| Formula | Symmetry | System | Method | Remark | Result |
|---|---|---|---|---|---|
| Au6In2Bi | C2/m | - | HSE | - | DOS within ~0.2 eV of EF 0.299 states/eV per atom |
| hexagonal AgC2GeMo4 | P-6m2 | - | DFT-LDA | - | DOS within ~0.2 eV of EF 0.541 states/eV per atom |
| hexagonal AlMg2Rh | P63/mmc | - | OFR2 | - | DOS within ~0.2 eV of EF 0.569 states/eV per atom |
| C11b NbSi2 | I4/mmm | +2.25% shear strain between [100] and [001] | r²SCAN | - | DOS within ~0.2 eV of EF 0.288 states/eV per atom; average vF 7.303 10⁵ m/s; energy difference ΔE with respect to the unstrained lattice 4.200 meV/atom; shear stress τ 4.184 GPa |
| infinite-layer LaNiO2 | - | +2.4% strain applied along the [001] axis | GGA-PBEsol | - | DOS within ~0.2 eV of EF 0.318 states/eV per atom; average vF 4.894 10⁵ m/s; spin polarization ratio near the Fermi energy -10.26 %; maximum site-projected spin moment 0.142 μB |
| Nb2Ru | I4/mmm | - | r2SCAN+rVV10 | - | DOS within ~0.2 eV of EF 0.863 states/eV per atom; average vF 4.066 10⁵ m/s |
| orthorhombic ordered Ge2.5Si0.5C2 | Imm2 | - | GGA-PBEsol | - | DOS within ~0.2 eV of EF 0.272 states/eV per atom |
| orthorhombic CuNdNi4 | Cmmm | - | GGA-PBEsol | doubtful: the run may have ended in a false, metastable or unconverged electronic or spin state | DOS within ~0.2 eV of EF 2.428 states/eV per atom; spin polarization ratio near the Fermi energy 77.08 % |
| tetragonal ErIrSi3 | I4mm | -0.8% strain applied along the [001] axis | PBEsol+SOC | - | DOS within ~0.2 eV of EF 1.342 states/eV per atom; maximum site-projected spin moment 2.354 μB; maximum absolute site-resolved orbital moment m_orb 3.598 μB |
| orthorhombic Fe3MnNi3Pd | Imm2 | - | rev-vdW-DF2 | - | DOS within ~0.2 eV of EF 0.974 states/eV per atom; spin polarization ratio near the Fermi energy -7.32 %; maximum site-projected spin moment 2.834 μB |
| rhombohedral Co3GeRuSi3 | R3 | - | r²SCAN | - | DOS within ~0.2 eV of EF 0.408 states/eV per atom; spin polarization ratio near the Fermi energy -55.60 %; maximum site-projected spin moment 0.450 μB |
| trigonal AuInNi2Sn4 | P-3m1 | (11-20) biaxial strain, ε = +1% | optB88-vdW | - | DOS within ~0.2 eV of EF 0.432 states/eV per atom |
| orthorhombic Cu3Ga2Ni3 | Pmmm | - | r²SCAN | doubtful | DOS within ~0.2 eV of EF 0.336 states/eV per atom |
| orthorhombic Mg2NiSr | Cmcm | - | DFT-LDA | doubtful: the k-mesh, or the interpolation on it, may be too coarse | DOS within ~0.2 eV of EF 0.675 states/eV per atom |
| orthorhombic Ge2MoSi4Ti2 | C222 | (100) biaxial strain, ε = -1.5% | AM05 | - | DOS within ~0.2 eV of EF 0.283 states/eV per atom |
| tetragonal CaSr4Zn | P4/mmm | -3.6% equibiaxial strain in (001), other strain components zero | PBEsol+D3(BJ) | - | DOS within ~0.2 eV of EF 1.116 states/eV per atom |